Calculated properties

According to HSE, Hf2S2TeSe [Imm2] (remark: doubtful) has a computed lowest direct bandgap of 0.232 eV. At the DD-r2SCANH level, Na2Nb2Se3S [P3m1] shows a computed lowest direct bandgap of 1.664 eV.